{"compound": "Ru(0001), with a quarter layer of O in hcp hollows (2×2)", "system": "reaction Hf(NMe2)4 → C8H23HfN4* + H* (by C-H scission, on the surface's metal atoms; Hf(NMe2)4 = tetrakis(dimethylamido)hafnium) at a full inhibitor layer of (dimethylamino)trimethylsilane (bound by SiMe3(NMe2) → SiC3H9* + C2H6N*; 1.1 per nm²), 1.76 nm² cell", "method": "r²SCAN+rVV10", "remark": "the inhibitors move aside, over an unknown barrier", "atoms-in-molecules (AIM) charge of the reacting Ru atom at the transition state [e]": 0.27, "atoms-in-molecules (AIM) charge of the reacting C atom at the transition state [e]": 0.36, "atoms-in-molecules (AIM) charge of the reacting H atom at the transition state [e]": -0.10}
{"compound": "hydroxylated m-HfO2(-111) (2.3 terminal OH/nm², 2.3 bridging OH/nm²)", "system": "inhibitor layer of aniline (bound by aniline + OH* → C6H6N* + H2O), slab cell with a surface area of 1.31 nm²", "method": "r²SCAN+rVV10", "remark": "this method missed its lab check on layers' densities and losses; the full layer is unfavourable at 200 °C and 100 Pa", "saturation coverage θ_sat (filled until no sites remain or further molecules gain over 0.5 eV less than the first) [molecules per nm²]": 4.6}
{"compound": "methylated a-SiO2 representing SiOCH, with surface densities of 2.8 nm⁻² for Si-CH3 and 1.4 nm⁻² for OH", "system": "bis(cyclopentadienyl)nickel adsorbed on a full inhibitor layer of (dimethylamino)trimethylsilane (bound by SiMe3(NMe2) + H* → SiC3H9* + C2H7N; 0.7 per nm²), 10 Pa gas pressure, 1.45 nm² cell", "method": "transition-state theory on r²SCAN+rVV10", "remark": "not checked against measurements; one patch of a glass that a learned potential made; the slab may have a lower form; with estimated vibrations", "log10 of the equilibrium site occupancy (fraction of sites) by the intact molecule at 250 °C, neglecting reactions": -7.5}
{"compound": "bare TiN(100) surface", "system": "WOCl4 adsorbed on a full inhibitor layer of aniline (bound by aniline → C6H6N* + ½ H2; 4.5 per nm²), slab cell with a surface area of 1.78 nm²", "method": "transition-state theory on r²SCAN+rVV10", "remark": "not checked against measurements; the adsorbed precursor is ionized, so this holds only at about one per cell; with estimated vibrations", "Arrhenius activation energy for molecular desorption (400 °C) [eV]": 0.83, "log10 of the frequency factor for molecular desorption in s⁻¹ at 400 °C": 16.7, "log10(k_des/s⁻¹) for molecular desorption at 250 °C": 8.7, "log10(k_des/s⁻¹) for molecular desorption at 400 °C": 10.5, "log10(k_des/s⁻¹) for molecular desorption at 550 °C": 11.6}
{"compound": "clean tungsten (110) surface", "system": "reaction C8H10N* + H2O → PhNMe2 + OH* at a full inhibitor layer of N,N-dimethylaniline (bound by PhNMe2 → C8H10N* + ½ H2; 2.0 per nm²), 10 Pa gas pressure, 1.48 nm² cell", "method": "transition-state theory on r²SCAN+rVV10", "remark": "this method missed its lab check on layers' densities and losses", "Arrhenius activation energy of the gaseous product's desorption step, 250 °C [eV]": 2.02, "log₁₀ of the Arrhenius prefactor for desorption of the gaseous reaction product, in s⁻¹, at 250 °C": 20.9, "log10(k_des/s⁻¹) of the gaseous product at 250 °C": 1.4}
{"compound": "Si(100)-(2×1):Cl with one Cl per dimer atom", "system": "bis(ethylbenzene)molybdenum adsorbed, slab cell with a surface area of 1.18 nm²", "method": "r²SCAN+rVV10", "remark": "not checked against measurements; a structure isn't fully relaxed; an electron probably moves on adsorption", "adsorption energy for molecular (undissociated) adsorption, negative if favorable [eV]": -1.15}
{"compound": "clean copper (100) surface", "system": "reaction [C4H9S]* + MoCl5 → Cl* + [C4H9S]MoCl4 at a full inhibitor layer of butanethiol (bound by BuSH → C4H9S* + ½ H2; 5.9 per nm²), less one molecule per cell,, slab cell with a surface area of 1.01 nm²", "method": "r²SCAN+rVV10", "remark": "not checked against measurements; the reference layer relaxed to a lower form", "ΔEr for non-interacting reactants going to non-interacting products [eV]": -0.19}
{"compound": "clean c-TaN(100), distorted", "system": "trichloro(cyclopentadienyl)hafnium adsorbed, slab cell with a surface area of 1.54 nm²", "method": "rev-vdW-DF2//r²SCAN+rVV10", "remark": "not checked against measurements; a structure isn't fully relaxed; its electronic state is in doubt; the ideal slab's distortion is peculiar to this cell", "adsorption energy for molecular (undissociated) adsorption, negative if favorable [eV]": -3.13}
{"compound": "amorphous WO3 with 4.1 OH/nm² (model of the native oxide on W)", "system": "reaction O-H* + Ru(EtCp)(dmpd) → O-Ru(EtCp)* + Hdmpd (Ru(EtCp)(dmpd) = (2,4-dimethylpentadienyl)(ethylcyclopentadienyl)ruthenium), slab cell with a surface area of 1.46 nm²", "method": "rev-vdW-DF2//r²SCAN+rVV10", "remark": "not checked against measurements; one patch of a glass that a learned potential made", "energy of the adsorbed products relative to the separated reactants [eV]": -1.03, "ΔEr for non-interacting reactants going to non-interacting products [eV]": 0.24, "product desorption energy [eV]": 1.27}
{"compound": "bare Pt(111)", "system": "reaction Ru(tmm)(CO)3 → Ru(tmm)(CO)2* + CO* (Ru(tmm)(CO)3 = tricarbonyl(trimethylenemethane)ruthenium) at a full inhibitor layer of pyridine (bound by pyridine → C5H4N* + ½ H2; 4.2 per nm²), less one molecule per cell,, 1.67 nm² cell", "method": "r²SCAN+rVV10", "remark": "the inhibitors move aside, over an unknown barrier", "atoms-in-molecules (AIM) charge of the reacting Ru atom at the transition state [e]": 0.79, "atoms-in-molecules (AIM) charge of the reacting C atom at the transition state [e]": 0.68}
{"compound": "amorphous Ta2O5 with 4.7 OH per nm², carrying the product of O-H* + MoOF4 → O-MoOF3* + HF", "system": "reaction MoOF3* + H2 → MoHOF2* + HF, 1.27 nm² cell", "method": "r²SCAN+rVV10", "remark": "an unconfirmed saddle; one patch of a glass that a learned potential made; the precursor's own reaction is doubtful; the slab has a lower form", "atoms-in-molecules (AIM) charge of the reacting Mo atom at the transition state [e]": 2.78, "atoms-in-molecules (AIM) charge of the reacting F atom at the transition state [e]": -0.72}
{"compound": "molybdenum (110) surface with an ordered (2×1) oxygen adlayer in three-fold hollows at half-monolayer coverage", "system": "reaction Hf(NEtMe)4 → C12H31HfN4* + H* (by C-H scission, on the surface's metal atoms; Hf(NEtMe)4 = tetrakis(ethylmethylamido)hafnium), 10 Pa gas pressure, 1.12 nm² cell", "method": "transition-state theory on optB88-vdW//r²SCAN+rVV10", "remark": "r2SCAN+rVV10 missed its lab check on sticking probabilities; crowded by its periodic images; other bonds change too; with estimated vibrations", "Arrhenius activation energy of the reaction from the adsorbed state at 250 °C [eV]": 0.23, "log10 k_fwd (k_fwd in s⁻¹, adsorbed reactant) at 250 °C": 11.5, "base-10 logarithm of the reverse rate coefficient in s⁻¹ at 250 °C": 11.2, "log10 γ (γ = reaction probability per collision) at 250 °C": 0.0}
{"compound": "amorphous MoO3 with 4.1 OH per nm² (a model of molybdenum's native oxide), carrying the product of O-H* + Ru(acac)3 → O-Ru(acac)2* + Hacac", "system": "H2 adsorbed, 1.46 nm² cell", "method": "r²SCAN+rVV10", "remark": "one patch of a glass that a learned potential made; the precursor's own reaction is doubtful", "supercell dipole moment change due to adsorption, positive when the positive end points to the vacuum [e Å]": 0.00, "zero-point energy (ZPE) contribution to the adsorption energy [eV]": 0.04, "harmonic-limit adsorption entropy at 250 °C, 1 bar [J/(mol K)]": -66}